- trigonal C5CrSi3Ti [P3m1]: LAK (remark: doubtful) harmonic mean of the directional hole effective masses 1.121 mₑ